We ran DFT-r2SCAN on an O atom (neighbours Ga at 1.94 Å (which has 3 O), Ga at 1.94 Å (5 O), In at 2.12 Å (6 O); 3.54 Å from the defect) at an O vacancy (charge 0; the missing O was bonded to 3 Ga; nearest metals Ga at 1.9 Å, Ga at 2.2 Å, Ga at 2.4 Å, Ga at 2.6 Å and Ga at 3.9 Å) in amorphous ternary oxide containing indium and gallium in a mole ratio of 1 to 5 (remark: such values missed their lab check; a learned potential made the glass) and found that its ¹⁷O quadrupole coupling constant (C_Q) is 3.26 MHz and its electric-field-gradient (EFG) asymmetry η is 0.61.
When Cr incorporated on the Si sublattice (Cr_Si) in Si2N2O (Cmc2_1) (charge -1, spin 3/2, about C1 symmetry, nucleus: Si with 1 O at 1.63 Å and 3 N at 1.68 to 1.73 Å, 3.08 Å from the atom with the most spin) is calculated with DFT-HSE06 (remark: the isotropic part lacks core polarization), the ²⁹Si principal hyperfine coupling constant (smallest in magnitude) is -5.10 MHz, the ²⁹Si principal hyperfine coupling constant (intermediate in magnitude) is -5.51 MHz and the ²⁹Si principal hyperfine coupling constant of largest magnitude is -7.63 MHz.
When a C atom (bonded to 3 C; 3.0 Å above the adsorbate-free surface's top heavy atom) of intact adsorbed Mg(EtCp)2 on hydroxylated α-Al2O3(0001) (15.3 bridging OH/nm²) (θ = 0.73 nm⁻²) is calculated with HSE06 ΔSCF on r²SCAN+rVV10 geometries (remark: not checked against measurements; partly dissociated, with a bond stretched by over 18%), the core-level C 1s binding-energy shift (relative to C bonded to 3 C and Mg in gaseous Mg(EtCp)2) is -2.86 eV.
We ran LC-ωPBE-D3(BJ)/SMD//B3LYP-D4 on the aqueous cleavage of the Si-Si bond of SiH(SiH3)2-SiH3 (a cluster model of silicon) by HF2⁻ (1 further explicit water, etchant at 1 mol/L, an alternative to the lowest path found, associative path) (remark: this method missed its lab check; with so few waters the barrier may be far off) and found that its Gibbs free energy of activation ΔG‡ at 25 °C for the greatest climb from the reactants or any previously reached minimum is 134.8 kJ/mol.
When a N–Sc defect pair (N_O–Sc_Hf) in HfZrO4 (Pc) (polar orthorhombic phase, Hf and Zr in alternate (001) planes, charge +3, spin 1/2, on the O site with 2 Hf and 1 Zr at a mean 2.11 Å, about C1 symmetry, nucleus: O with 2 Hf at 2.12 to 2.21 Å and 2 Zr at 2.14 to 2.30 Å, 2.53 Å from the atom with the most spin) is calculated with r²SCAN on HSE06 geometries, the C_Q(¹⁷O) is -1.32 MHz and the spin-up minus spin-down electron count in the atom's Voronoi cell is 0.020 electrons.
When interstitial Cl in zinc-blende ZnS (F-43m) (in the lowest form on its migration path) is calculated with DFT-r2SCAN (remark: not checked against measurements), the elastic dipole P at charge -1, Fermi level at the valence band maximum, with P_ij = P δ_ij (positive for expansion of the host) is 13.4 eV.
We ran PBEsol on r²SCAN geometries on Os migration by the vacancy mechanism in NiSi (Pnma) (on Ni's site, paired with a vacancy of Ni, axes b < a < c) (remark: not checked against measurements; activation energies built on it missed their lab check) and found that its activation energy for migration in the [100] direction is 3.09 eV, its upper limit on the migration energy for diffusion in all three dimensions is 3.09 eV and its E_saddle,max (solute hops) − E_min (solute–vacancy pair) is 3.09 eV.
We ran r²SCAN on HSE06 geometries on C on Si's site next to interstitial H in 3C-SiC (F-43m) (3C polytype, charge 0, spin 1/2, about C3v symmetry, nucleus: H with 1 C at 1.09 Å, part of the defect, 1.65 Å from the atom with the most spin) and found that its isotropic hyperfine constant a of the ¹H nucleus is -24.0 MHz, its electron–nuclear dipolar coupling A_dip of ¹H (A∥ = A_iso + 2A_dip) is 18.8 MHz and its spin-up minus spin-down electron count in the atom's Voronoi cell is 0.040 electrons.
We ran DD-PBE0 on r²SCAN+rVV10 geometries on perovskite BaTiO3 with 1 Ba replaced by Na and 1 O by F in a supercell of 8 formula units (stress-free P1 structure, lowest-energy arrangement identified) (remark: not checked against measurements; functionals give different space groups) and found that its computed band gap is 3.6 eV.
We ran HSE06 on r²SCAN geometries on an In atom (bonded to 5 O; 2.99 Å from the defect) at an O vacancy with one H 2.2 Å away (charge -1; as H on metal; the missing O was bonded to 2 In and 1 Zn; the metals nearest to the vacant site are Zn at 1.7 Å, In at 1.7 Å, In at 1.9 Å, Zn at 3.1 Å and Zn at 3.5 Å) in amorphous ternary oxide containing indium and zinc in a mole ratio of 1 to 1 (remark: such values missed their lab check, which had only other elements; a learned potential made the glass; it may ionize in a larger cell; metals trap two of the electrons, and in HSE06 such forms are almost never as stable as charge +1) and found that its ¹¹⁵In NQCC (C_Q) is 147 MHz.
We ran HSE06 ΔSCF on r²SCAN geometries on an In atom (with a share of the trapped electrons; neighbours O at 2.16, 2.21 and 2.48 Å; nearest metal In at 2.97 Å; 3.63 Å from the defect) at an O vacancy holding one H (charge -1; as H on metal; the missing O was bonded to 1 In, 2 Ga and 1 Zn; nearest metals Ga at 1.8 Å, Ga at 2.2 Å, In at 2.5 Å, Ga at 3.0 Å and Zn at 3.2 Å) in amorphous indium gallium zinc oxide with an atomic ratio of In:Ga:Zn = 3:2:1 (remark: not checked against measurements; a learned potential made the glass; it may ionize in a larger cell; metals trap two of the electrons, and in HSE06 such forms are almost never as stable as charge +1; includes a lasting rearrangement of the glass; without the cell's charged background, about 0.2 eV higher per unit of positive charge) and found that its In 3d core-level binding energy shift relative to the In average in the defect-free film is -0.08 eV.
We ran DFT-HSE06 on N incorporated on the O sublattice (N_O) in polar orthorhombic HfO2 (Pca2_1) (on O bonded to 3 Hf at 2.10 Å on average, magnetization 0 μB per cell at charge +3 and 1 μB per cell at charge +2) (remark: it has rearranged away from the named sites; a lower electronic state was found; the carrier changes its orbital on the way; one vibration describes it poorly; such barriers missed their lab check, and real ones can be far lower) and found that its Marcus electron-capture barrier, q = +3 is 0.16 eV, its classical barrier for hole capture at charge state +2 (configuration-coordinate diagram) is 0.21 eV and its nonradiative hole capture barrier in the Marcus approximation, charge state +2 before capture is 0.18 eV.